Calculated properties

When the ruthenium interstitial (Ru$_\text{i}$) in tantalum aluminum carbide Ta$_2$AlC (space group P6$_3$/mmc, no. 194) is calculated with PBEsol on r2SCAN geometries (remark: not checked against measurements), the Ru defect formation energy (reference: elemental bulk Ru) is 1.48 eV.
When vacancy-mediated migration of silver in titanium carbide TiC (space group Fm-3m, no. 225) (on the C sublattice, in a pair with one C vacancy) is calculated with DFT-r2SCAN (remark: this method missed its lab check), the extrinsic diffusion activation energy (fixed vacancy concentration) is 3.00 eV.
We ran RPBE on r2SCAN+rVV10 geometries on one potassium atom on free-standing monolayer 1H-WS$_2$ with a vacancy of one tungsten and three of its sulfur neighbours (cut from the upper face) (remark: not checked against measurements) and found that its E$_a$ for penetration of the sheet from above, from the landing site is 3.48 eV and its ΔE‡ for upward passage through the sheet, relative to the landing site on the lower face is 3.49 eV.
When diffusion of the Rh self-interstitial along the coincidence interface of RhAl(110) with O-terminated α-quartz SiO2(0001) (10:6 heterointerface supercell, azimuthal angle 0°, misfit strain of 0.9% and -1.1% accommodated in SiO$_2$) is calculated with DFT-r2SCAN (remark: this method missed its lab check; an idealized interface; metastable, as the host can rebuild around the defect; not relaxed in its magnetic state), the segregation energy referenced to the identical defect in bulk RhAl (negative values favor segregation) is -6.61 eV.
When Nb$_3$Be$_2$ intermetallic (space group P4/mbm, no. 127) ((100) single crystal, transport along [001], fully diffuse surface scattering (p = 0)) is calculated with r2SCAN + a Boltzmann size-effect model (remark: not checked against measurements; its bulk resistivity comes from a calculation that missed its lab check), the resistivity of a 5 nm wide square wire at 295 K is 39.2 μΩ-cm, the resistivity of a 10 nm wide square wire at 295 K is 34.0 μΩ-cm and the resistivity of a 20 nm wide square wire at 295 K is 31.6 μΩ-cm.
When SrTiO$_3$ with the perovskite structure ((111) film clamped to the lattice of SrMoO3, space group Cc, pseudocubic axes a ≤ b ≤ c) is calculated with DFT-PBEsol (remark: not checked against measurements; functionals give different space groups), the a is 3.918 Å, the unit-cell dimension b is 3.922 Å, the c lattice parameter is 3.922 Å, the V/f.u. is 60.24 Å³, the mean bridging-anion bond angle between neighbouring octahedra is 170.4 ° and the max(abs(α − 90°), abs(β − 90°), abs(γ − 90°)) is 0.9 °.
When the reaction O-GaEt2* + H2O → O-GaEt(OH)* + C2H6 (co-reactant's ligand exchange; following O-H* + GaEt3 → O-GaEt2* + C2H6; the grafted Ga is bonded to one O and one OH of the surface) on OH-terminated α-cristobalite SiO$_2$(101), 4.9 single SiOH/nm² (slab model with a 1.63 nm² lateral cell) is calculated with transition-state theory on HSE06-D3(BJ)//r2SCAN+rVV10 (remark: r2SCAN+rVV10 missed its lab check on barriers), the log₁₀ of the rate of crossing the barrier from the gas, per free site, in s⁻¹, at p = 1 Torr and T = 200 °C is -1.6, the log₁₀ of the rate of crossing the barrier from the gas, per free site, in s⁻¹, at p = 1 Torr and T = 300 °C is -1.1, the log₁₀ of the rate of crossing the barrier from the gas, per free site, in s⁻¹, at p = 1 Torr and T = 400 °C is -0.7, the log10 k (s⁻¹) for barrier crossing from the adsorbed state, 100 °C is -3.0, the log10 k (s⁻¹) for barrier crossing from the adsorbed state, 200 °C is 0.1 and the log10 k (s⁻¹) for barrier crossing from the adsorbed state, 300 °C is 2.1.
When the reaction HfCl4 → HfCl3* + Cl* at a full inhibitor layer of benzenethiol (bound by PhSH → C6H5* + S* + ½ H2; 2.0 per nm²), less one molecule per cell, on bare (110) face of tungsten (in-plane cell area 1.48 nm², pressure of the gas 10 Pa) is calculated with transition-state theory on r2SCAN+rVV10 (remark: not checked against measurements; the product can fall back, so it assumes a further step that takes 1 s; with estimated vibrations), the lg(r$_{net}$ / s⁻¹) per site, competing pathways excluded, T = 150 °C is 4.0, the lg(r$_{net}$ / s⁻¹) per site, competing pathways excluded, T = 250 °C is 3.7 and the lg(r$_{net}$ / s⁻¹) per site, competing pathways excluded, T = 350 °C is 3.2.
We ran rev-vdW-DF2 on the loss of one H atom from adsorbed CH$_3$N to the Co/Si-terminated CoSi(100) surface, leaving CH$_2$N* and H* and found that its r(C···H) of the scissile bond in the transition structure is 1.73 Å, its modulus of the imaginary harmonic frequency of the transition structure on a rigid slab is 565 cm-1, its net Bader charge of the adsorbate at the transition state is -1.24 e and its ZPE difference between transition state and initial state is -0.14 eV.
We ran RPBE on D022 NbPd3 (space group I4/mmm) (remark: not checked against measurements) and found that its ballistic conductance per unit area across the (001) plane is 0.441 ×10¹⁵ S/m², its ballistic conductance per unit area across the (100) plane is 0.587 ×10¹⁵ S/m², its ballistic conductance per unit area across the (110) plane is 0.628 ×10¹⁵ S/m², its ballistic conductance per unit area across the (101) plane is 0.558 ×10¹⁵ S/m², its ballistic conductance per unit area across the (111) plane is 0.608 ×10¹⁵ S/m² and its ⟨G/A⟩ in the ballistic limit, averaged over all plane normals is 0.552 ×10¹⁵ S/m².
We ran rev-vdW-DF2//r2SCAN+rVV10 on the reaction SiH2Cl2(g) → SiH2Cl* + Cl* (dissociative adsorption; SiH2Cl goes to the Si rest atom and Cl to the Si adatom) at an adatom and the nearest rest atom (bare Si and bare Si) on clean Si(111)-2×2 adatom surface (slab model with a 1.54 nm² lateral cell) (remark: not checked against measurements) and found that its pre-reaction adsorption energy, negative when bound is -0.38 eV and its energy of reaction, from isolated reactants to product is -1.94 eV.
We ran RPBE//rev-vdW-DF2 on the reaction SiHCl* → SiH* + Cl* on Mo(321) (remark: not checked against measurements) and found that its ΔE of reaction with adsorbates at infinite separation is -1.12 eV.
When W-substituted InGaZnO$_4$ (R3m, 25% of the Zn sublattice, 3.1×10²¹ cm⁻³) (Ga and Zn on separate crystal planes, periodically arranged neutral dopants, cell fixed to the undoped r2SCAN one, site point group m, spin-orbit interaction omitted) is calculated with HSE06 on r2SCAN geometries (remark: this method missed its lab check; another form is close in energy, and other methods may prefer it), the calculated ΔE$_g$ (undoped host, same electron density, jellium background) is -0.244 eV, the blue shift of the absorption edge of the undoped host at the same electron concentration in jellium is 1.878 eV, the conductivity effective mass of the undoped host with an equal electron concentration in jellium is 0.610 mₑ and the unscreened plasma frequency of the undoped host with the same number of electrons in a jellium background is 2.63 eV.
When gaseous GaH3(SMe2) (name: (dimethyl sulfide)trihydridogallium) is calculated with binary-encounter-Bethe (BEB) theory on Hartree-Fock orbitals with an ωB97M-V threshold (remark: not checked against measurements), the maximum total ionisation cross section by electron impact is 13.3 Å² and the electron ionization (EI) cross-section peak energy is 70 eV.
We ran DFT (LDA) on 2L-HfSe$_2$ (antiparallel, AbC AcB → AbC BaC sliding) (compressed along the stacking direction at 1 GPa, stacking written bottom first, anions in caps) (remark: not checked against measurements) and found that its energy per unit length of a shear soliton (FK model) is 0.776 eV/nm, its tensile domain-wall energy per unit length in the FK model is 1.216 eV/nm and its Frenkel–Kontorova width of a tensile-type domain wall is 5.83 nm.
When gaseous TaF4(OtBu) (name: (tert-butoxo)tetrafluorotantalum) is calculated with ωB97X-D3(BJ), the Ta Hirshfeld charge is 0.95 e, the lowest F Hirshfeld atomic charge is -0.25 e, the most positive Hirshfeld charge on a single F atom is -0.23 e and the OtBu Hirshfeld charge is 0.01 e.